Calculated properties

Compound & Symmetry & Case & Method & Result \\
\hline
YPdP & P63/mmc & +3% biaxial strain in the (0001) plane & r²SCAN+rVV10 & energy relative to the unstrained cell 25.47 meV/atom; mean in-plane stress, positive in tension 7.355 GPa \\
InAl$_3$Sb$_4$ & P3m1 & ε$_{biax}$ = +1% in the (11$\bar{2}$0) plane & r²SCAN+D3(BJ) & energy relative to the unstrained cell 2.114 meV/atom; mean in-plane stress, positive in tension 1.106 GPa \\
BaIrGe & P4/nmm & ε$_{biax}$ = -1.5% in the (001) plane & SevenNet-0 (machine-learned potential) & energy relative to the unstrained cell 2.036 meV/atom; mean in-plane stress, positive in tension -0.831 GPa \\
stannite-type Cu$_2$ZnSnSe$_4$ & - & -2.4% [110] uniaxial strain, lateral dimensions fixed & PBEsol+U & energy relative to the unstrained cell 4.455 meV/atom; uniaxial stress, positive in tension -2.659 GPa \\
SrAlInSnO6 & R3 & -2% biaxial strain in the (11-20) plane & PET-OMat-S (machine-learned potential) & energy relative to the unstrained cell 7.312 meV/atom; mean in-plane stress, positive in tension -4.009 GPa \\
SrSbBiO$_6$ & P312 & under uniaxial strain of +1.5% in the [11$\bar{2}$0] direction & OFR2 & energy relative to the unstrained cell 1.385 meV/atom; uniaxial stress, positive in tension 2.005 GPa \\
Zn$_2$SSe & I$\bar{4}$2d & ε$_{biax}$ = +0.5% in the (110) plane & r²SCAN-L & energy relative to the unstrained cell 0.399 meV/atom; mean in-plane stress, positive in tension 0.683 GPa \\
BeZnS$_2$ & P$\bar{4}$m2 & ε$_{biax}$ = +1.5% in the (001) plane & rSCAN & energy relative to the unstrained cell 2.838 meV/atom; mean in-plane stress, positive in tension 1.827 GPa \\
CdGeP$_2$ chalcopyrite & - & under uniaxial strain of -0.5% in the [001] direction & optB88-vdW & energy relative to the unstrained cell 0.094 meV/atom; uniaxial stress, positive in tension -0.254 GPa \\
ScGaAlN$_3$ & I4mm & +1.6% [001] uniaxial strain, lateral dimensions fixed & PBEsol & energy relative to the unstrained cell 2.487 meV/atom; uniaxial stress, positive in tension 5.395 GPa \\
TeSe2 & C2/m & -3% biaxial strain in the (100) plane & rev-vdW-DF2 & energy relative to the unstrained cell 12.51 meV/atom; mean in-plane stress, positive in tension -2.210 GPa \\
P$_2$Se & P2$_1$/m & ε$_{biax}$ = -0.75% in the (001) plane & r²SCAN+D3(BJ) & energy relative to the unstrained cell 1.038 meV/atom; mean in-plane stress, positive in tension -1.062 GPa \\